Task: estimate the r²SCAN+U and HSE06 result for cerium formate (R3m).
Answer: wavenumber ν̃ of the most intense IR line 1591 cm^-1, IIR of the strongest band 4396 km/mol, total IR intensity 7769 km/mol and frequency of the highest polar LO mode 3028 cm^-1

Task: estimate the r²SCAN+rVV10 and r²SCAN result for RbLaS2 (R-3m).
Answer: wavenumber ν̃ of the most intense IR line 168 cm^-1, IIR of the strongest band 1202 km/mol, total IR intensity 1482 km/mol and frequency of the highest polar LO mode 286 cm^-1

Q: What does r²SCAN+rVV10 and r²SCAN give for ZnInAlTeSe3 (P1)?
A: The wavenumber ν̃ of the most intense IR line is 336 cm^-1, the IIR of the strongest band is 329 km/mol, the total IR intensity is 1618 km/mol and the frequency of the highest polar LO mode is 373 cm^-1.

Task: estimate the r²SCAN and HSE06 result for CuZn2WO6 (P1).
Answer: wavenumber ν̃ of the most intense IR line 510 cm^-1, IIR of the strongest band 1000 km/mol, total IR intensity 10078 km/mol and frequency of the highest polar LO mode 867 cm^-1

Q: What does r²SCAN+rVV10 and r²SCAN give for Ca3LaAs3 (P2_13)?
A: The wavenumber ν̃ of the most intense IR line is 182 cm^-1, the IIR of the strongest band is 1084 km/mol, the total IR intensity is 2967 km/mol and the frequency of the highest polar LO mode is 240 cm^-1.

Task: estimate the r²SCAN+rVV10 and r²SCAN result for potassium disulfide (P-62m).
Answer: wavenumber ν̃ of the most intense IR line 179 cm^-1, IIR of the strongest band 137 km/mol, total IR intensity 380 km/mol and frequency of the highest polar LO mode 229 cm^-1

Q: What does r2SCAN give for HZO (P-1)?
A: The wavenumber ν̃ of the most intense IR line is 311 cm^-1, the IIR of the strongest band is 1482 km/mol, the total IR intensity is 6875 km/mol and the frequency of the highest polar LO mode is 805 cm^-1.

Task: estimate the r²SCAN+U and HSE06 result for Cs2KMn3F12 (C2/c).
Answer: wavenumber ν̃ of the most intense IR line 624 cm^-1, IIR of the strongest band 729 km/mol, total IR intensity 4458 km/mol and frequency of the highest polar LO mode 694 cm^-1